## gaseous HfOCl2, name: dichlorooxohafnium
ωB97X-D3(BJ) results
net atomic charge of hafnium in the Hirshfeld scheme: 0.93 e
net atomic charge of oxygen in the Hirshfeld scheme: -0.48 e
per-atom Cl Hirshfeld charge: -0.23 e

## gaseous HfF(NH2), name: amidofluorohafnium
ωB97X-D3(BJ) results
net atomic charge of hafnium in the Hirshfeld scheme: 0.44 e
net atomic charge of fluorine in the Hirshfeld scheme: -0.28 e
Hirshfeld partial charge on the amido ligand: -0.16 e

## gaseous HfCp(OMe)2⁻, singlet, anion of: (cyclopentadienyl)dimethoxohafnium
ωB97X-D3(BJ) results
remark: more diffuse functions might bind the anion more; the ion is at best metastable
net atomic charge of hafnium in the Hirshfeld scheme: 0.21 e
Hirshfeld fragment charge of Cp: -0.49 e
Hirshfeld charge summed over the atoms of a single methoxo ligand: -0.35 e

## gaseous Hf(SH)2⁺, doublet, cation of: bis(sulfanyl)hafnium
ωB97X-D3(BJ) results
net atomic charge of hafnium in the Hirshfeld scheme: 0.91 e
least positive Hirshfeld charge on one sulfanyl ligand: 0.03 e
most positive Hirshfeld charge on one sulfanyl ligand: 0.06 e
spin population (Hirshfeld) of the hafnium atom: 0.95
lowest Hirshfeld spin population on one sulfanyl ligand: 0.01
highest Hirshfeld spin population on one sulfanyl ligand: 0.04

## gaseous HfCl2(NEtMe), name: dichloro(ethylmethylamido)hafnium
ωB97X-D3(BJ) results
net atomic charge of hafnium in the Hirshfeld scheme: 0.53 e
per-atom Cl Hirshfeld charge: -0.23 e
Hirshfeld charge of the ethylmethylamido group: -0.08 e
spin population (Hirshfeld) of the hafnium atom: 0.94
spin population (Hirshfeld) of each chlorine atom: 0.02
Hirshfeld spin population on the NEtMe ligand: 0.02

## gaseous HfCl4(PH3)⁺, doublet, cation of: tetrachloro(phosphine)hafnium
ωB97X-D3(BJ) results
net atomic charge of hafnium in the Hirshfeld scheme: 0.68 e
lowest net atomic charge on Cl from Hirshfeld population analysis: -0.09 e
most positive Cl net atomic charge by Hirshfeld partitioning: -0.07 e
q_Hirshfeld(PH3): 0.61 e
spin population (Hirshfeld) of the hafnium atom: 0.02
minimum stockholder (Hirshfeld) spin population at an individual Cl atom: 0.00

## gaseous HfF(NMe2)3⁻, doublet, anion of: tris(dimethylamido)fluorohafnium
ωB97X-D3(BJ) results
remark: the ion is at best metastable
net atomic charge of hafnium in the Hirshfeld scheme: 0.42 e
net atomic charge of fluorine in the Hirshfeld scheme: -0.35 e
lowest charge on any dimethylamino ligand from Hirshfeld population analysis: -0.40 e
highest net Hirshfeld charge of any dimethylamide ligand: -0.34 e
spin population (Hirshfeld) of the hafnium atom: 0.81
spin population (Hirshfeld) of the fluorine atom: 0.03

## gaseous HfCl3(NEt2), name: trichloro(diethylamido)hafnium
ωB97X-D3(BJ) results
net atomic charge of hafnium in the Hirshfeld scheme: 0.64 e
lowest net atomic charge on Cl from Hirshfeld population analysis: -0.22 e
most positive Cl net atomic charge by Hirshfeld partitioning: -0.19 e
total Hirshfeld charge of the N(C2H5)2 fragment: -0.02 e

## gaseous HfCpCl3⁻, doublet, anion of: trichloro(cyclopentadienyl)hafnium
ωB97X-D3(BJ) results
net atomic charge of hafnium in the Hirshfeld scheme: 0.41 e
Hirshfeld fragment charge of Cp: -0.35 e
lowest net atomic charge on Cl from Hirshfeld population analysis: -0.37 e
most positive Cl net atomic charge by Hirshfeld partitioning: -0.33 e
spin population (Hirshfeld) of the hafnium atom: 0.55
Hirshfeld ρ_spin(Cp): 0.31

## gaseous HfCl2(NH2)2⁺, doublet, cation of: diamidodichlorohafnium
ωB97X-D3(BJ) results
net atomic charge of hafnium in the Hirshfeld scheme: 0.87 e
per-atom Cl Hirshfeld charge: -0.10 e
net charge of each amido ligand from Hirshfeld population analysis: 0.17 e
spin population (Hirshfeld) of the hafnium atom: -0.05
spin population (Hirshfeld) of each chlorine atom: 0.00
spin population on each amido ligand from Hirshfeld analysis: 0.53

## gaseous HfH(NMe2)⁻, doublet, anion of: (dimethylamido)hydridohafnium
ωB97X-D3(BJ) results
net atomic charge of hafnium in the Hirshfeld scheme: -0.29 e
net Hirshfeld charge on the single-atom hydrogen ligand of the central hafnium: -0.28 e
partial charge of the N(CH₃)₂ ligand by Hirshfeld partitioning: -0.42 e
spin population (Hirshfeld) of the hafnium atom: 0.97
Hirshfeld spin on the terminal H bound directly to the central Hf: 0.01
Hirshfeld spin population on the dimethylamido ligand: 0.02

## gaseous Hf(CH2Ph)Cl3⁺, doublet, rearranged, cation of: (benzyl)trichlorohafnium
ωB97X-D3(BJ) results
net atomic charge of hafnium in the Hirshfeld scheme: 0.60 e
per-atom Cl Hirshfeld charge: -0.13 e
spin population (Hirshfeld) of the hafnium atom: 0.03
spin population (Hirshfeld) of each chlorine atom: 0.01